{"compound": "amorphous Si3N4 with 4.3 NH2 and 4.3 NH per nm²", "system": "H2O adsorbed on a full inhibitor layer of benzotriazole (bound by benzotriazole + NH2* → C6H4N3* + NH3; 3.4 per nm²), 1.16 nm² cell, gas at 10 Pa", "method": "transition-state theory on HSE06-D3(BJ)//r²SCAN+rVV10", "remark": "r2SCAN+rVV10 missed its lab check on layers' densities and losses; one patch of a glass that a learned potential made; the slab has a lower form", "log10 θ_mol,eq (fractional, non-reactive) at 250 °C": -6.7}
{"compound": "bare Ru(0001)", "system": "(cyclopentadienyl)tris(dimethylamido)hafnium adsorbed on a full inhibitor layer of 3-hexyne (bound by hexyne → C6H9* + ½ H2; 3.2 per nm²), 1.57 nm² cell, gas at 10 Pa", "method": "transition-state theory on optB88-vdW//r²SCAN+rVV10", "remark": "not checked against measurements; with estimated vibrations", "log10 θ_mol,eq (fractional, non-reactive) at 250 °C": -6.1}
{"compound": "OH-terminated amorphous SiO2 (4.1 OH nm⁻²)", "system": "Mo(CO)6 adsorbed on a full inhibitor layer of CF3COOH (bound by CF3COOH + OH* → C2O2F3* + H2O; 3.4 per nm²), 1.45 nm² supercell, gas pressure 10 Pa", "method": "transition-state theory on ωB97M-V//r²SCAN+rVV10", "remark": "not checked against measurements; one patch of a glass that a learned potential made; the slab has a lower form; with estimated vibrations", "log10 θ_mol,eq (fractional, non-reactive) at 250 °C": -7.3}
{"compound": "bare W(110) surface", "system": "Mo(CO)6 adsorbed on a full inhibitor layer of butylphosphonic acid (bound by BuPO3H2 → PC4H10O3* + ½ H2; 5.4 per nm²), 1.48 nm² supercell, gas pressure 10 Pa", "method": "transition-state theory on rev-vdW-DF2//r²SCAN+rVV10", "remark": "not checked against measurements; with estimated vibrations", "log10 θ_mol,eq (fractional, non-reactive) at 250 °C": -9.2}
{"compound": "pristine (100) surface of TiN", "system": "(1-ethyl-1,4-cyclohexadiene)(ethylbenzene)ruthenium adsorbed on a full inhibitor layer of butylphosphonic acid (bound by BuPO3H2 → PC4H10O3* + ½ H2; 5.6 per nm²), less one molecule per cell,, 1.78 nm² supercell, gas pressure 10 Pa", "method": "transition-state theory on optB88-vdW//r²SCAN+rVV10", "remark": "not checked against measurements; its electronic state is in doubt; with estimated vibrations", "log10 θ_mol,eq (fractional, non-reactive) at 250 °C": -8.5}
{"compound": "a-Al2O3 surface covered with fluorine at 7.2 atoms/nm²", "system": "aniline adsorbed, 1.11 nm² supercell, gas pressure 10 Pa", "method": "transition-state theory on optB88-vdW//r²SCAN+rVV10", "remark": "not checked against measurements; includes a rearrangement of the surface; one patch of a glass that a learned potential made; the slab has a lower form", "log10 θ_mol,eq (fractional, non-reactive) at 250 °C": 0.0}